Calculated properties

- BiCuO3 (space group P21/c), T/K = 600: r²SCAN median mean free path of heat-carrying phonons 12 nm, κ-weighted median phonon speed 1.7 km s⁻¹, median lifetime of heat-carrying phonons 6.9 ps
- dicalcium germanate (Ca2GeO4) (space group Fddd), T/K = 600: r²SCAN median mean free path of heat-carrying phonons 14 nm, κ-weighted median phonon speed 3.3 km s⁻¹, median lifetime of heat-carrying phonons 3.7 ps
- Ca2NbWO6 (space group P21/c), T/K = 600: r2SCAN+U median mean free path of heat-carrying phonons 15 nm, κ-weighted median phonon speed 3.3 km s⁻¹, median lifetime of heat-carrying phonons 3.7 ps
- Cu2SiS3 (space group Cmc21), T/K = 600: r²SCAN median mean free path of heat-carrying phonons 88 nm, κ-weighted median phonon speed 2.8 km s⁻¹, median lifetime of heat-carrying phonons 30 ps
- Mn3SiO4F2 (space group Pnma), T/K = 300: r2SCAN+U median mean free path of heat-carrying phonons 23 nm, κ-weighted median phonon speed 2.9 km s⁻¹, median lifetime of heat-carrying phonons 6.7 ps
- 1T-ZrTe2 (space group P-3m1), at 600 K: r2SCAN+rVV10 median mean free path of heat-carrying phonons 21 nm, κ-weighted median phonon speed 1.8 km s⁻¹, median lifetime of heat-carrying phonons 9.2 ps
- HfZrS4 (space group C2/m), T/K = 300: r2SCAN+rVV10 median mean free path of heat-carrying phonons 75 nm, κ-weighted median phonon speed 3.2 km s⁻¹, median lifetime of heat-carrying phonons 25 ps
- RbKCd2P2 (space group P-3m1), T/K = 300: r2SCAN+rVV10 median mean free path of heat-carrying phonons 12 nm, κ-weighted median phonon speed 1.9 km s⁻¹, median lifetime of heat-carrying phonons 7.1 ps
- Li3SrMnN3 (space group R-3), at 600 K: r²SCAN median mean free path of heat-carrying phonons 20 nm, κ-weighted median phonon speed 3.8 km s⁻¹, median lifetime of heat-carrying phonons 4.6 ps
- ThAg2P2 (space group P-3m1), T/K = 600: r²SCAN median mean free path of heat-carrying phonons 11 nm, κ-weighted median phonon speed 2.0 km s⁻¹, median lifetime of heat-carrying phonons 5.1 ps
- AuAl5S8 (space group F-43m), T/K = 300: r²SCAN median mean free path of heat-carrying phonons 6.8 nm, κ-weighted median phonon speed 2.6 km s⁻¹, median lifetime of heat-carrying phonons 2.1 ps
- Dy2W3O12 (space group C2/c), at 600 K: r²SCAN median mean free path of heat-carrying phonons 5.7 nm, κ-weighted median phonon speed 1.9 km s⁻¹, median lifetime of heat-carrying phonons 2.8 ps
- Sr5Ca3Te8 (space group R-3m), at 300 K: r2SCAN+rVV10 median mean free path of heat-carrying phonons 34 nm, κ-weighted median phonon speed 1.8 km s⁻¹, median lifetime of heat-carrying phonons 18 ps
- Ga4SnSb2Se (space group I-42m), T/K = 300: r2SCAN+rVV10 median mean free path of heat-carrying phonons 150 nm, κ-weighted median phonon speed 2.0 km s⁻¹, median lifetime of heat-carrying phonons 66 ps
- Sr2InGaO5 (space group Cmc21), at 600 K: r²SCAN median mean free path of heat-carrying phonons 9.8 nm, κ-weighted median phonon speed 2.6 km s⁻¹, median lifetime of heat-carrying phonons 3.2 ps
- Bi7O5F11 (space group C2), T/K = 300: r²SCAN median mean free path of heat-carrying phonons 16 nm, κ-weighted median phonon speed 1.7 km s⁻¹, median lifetime of heat-carrying phonons 8.6 ps
- CaB2C6 (space group Fmm2), at 300 K: r²SCAN median mean free path of heat-carrying phonons 35 nm, κ-weighted median phonon speed 9.9 km s⁻¹, median lifetime of heat-carrying phonons 3.4 ps
- ZnMn3O7 (space group R-3), T/K = 600: r2SCAN+U median mean free path of heat-carrying phonons 67 nm, κ-weighted median phonon speed 4.0 km s⁻¹, median lifetime of heat-carrying phonons 13 ps
- Cu2GaAlSe2S2 (space group C2), T/K = 300: r²SCAN median mean free path of heat-carrying phonons 160 nm, κ-weighted median phonon speed 2.6 km s⁻¹, median lifetime of heat-carrying phonons 53 ps
- CaSnO3 (space group R-3), at 300 K: r²SCAN median mean free path of heat-carrying phonons 73 nm, κ-weighted median phonon speed 3.3 km s⁻¹, median lifetime of heat-carrying phonons 19 ps
- MnSbO4 (space group Cmmm), T/K = 600: r2SCAN+U median mean free path of heat-carrying phonons 23 nm, κ-weighted median phonon speed 4.3 km s⁻¹, median lifetime of heat-carrying phonons 5.4 ps
- Ba2P2O7 (space group Pnma), at 600 K: r²SCAN median mean free path of heat-carrying phonons 7.7 nm, κ-weighted median phonon speed 2.3 km s⁻¹, median lifetime of heat-carrying phonons 2.9 ps
- Ni2MnPtO8 (space group P2/m), T/K = 300: r2SCAN+U median mean free path of heat-carrying phonons 42 nm, κ-weighted median phonon speed 3.3 km s⁻¹, median lifetime of heat-carrying phonons 12 ps
- MgSi2B12 (space group Pnma), at 300 K: r²SCAN median mean free path of heat-carrying phonons 190 nm, κ-weighted median phonon speed 7.2 km s⁻¹, median lifetime of heat-carrying phonons 22 ps
- Pr2SnS5 (space group Pbam), T/K = 600: r²SCAN median mean free path of heat-carrying phonons 3.9 nm, κ-weighted median phonon speed 2.1 km s⁻¹, median lifetime of heat-carrying phonons 1.8 ps
- Sc2CrVO6 (space group R3), T/K = 600: r2SCAN+U median mean free path of heat-carrying phonons 16 nm, κ-weighted median phonon speed 4.1 km s⁻¹, median lifetime of heat-carrying phonons 3.1 ps
- Cs2P2Se6 (space group Immm), T/K = 300: r2SCAN+rVV10 median mean free path of heat-carrying phonons 8.0 nm, κ-weighted median phonon speed 1.5 km s⁻¹, median lifetime of heat-carrying phonons 4.9 ps
- AgAlGeSe4 (space group I-4), T/K = 300: r2SCAN+rVV10 median mean free path of heat-carrying phonons 56 nm, κ-weighted median phonon speed 1.7 km s⁻¹, median lifetime of heat-carrying phonons 29 ps
- Ca3InN3 (space group Cmcm), T/K = 600: r²SCAN median mean free path of heat-carrying phonons 22 nm, κ-weighted median phonon speed 3.3 km s⁻¹, median lifetime of heat-carrying phonons 4.9 ps
- ScSeS (space group C2/m), T/K = 300: r²SCAN median mean free path of heat-carrying phonons 26 nm, κ-weighted median phonon speed 2.4 km s⁻¹, median lifetime of heat-carrying phonons 11 ps
- Ba2NiTe4O10Cl2 (space group P-1), T/K = 600: r2SCAN+U median mean free path of heat-carrying phonons 7.2 nm, κ-weighted median phonon speed 1.9 km s⁻¹, median lifetime of heat-carrying phonons 3.6 ps
- ilmenite-type lithium metaarsenate, T/K = 600: r²SCAN median mean free path of heat-carrying phonons 21 nm, κ-weighted median phonon speed 4.5 km s⁻¹, median lifetime of heat-carrying phonons 4.3 ps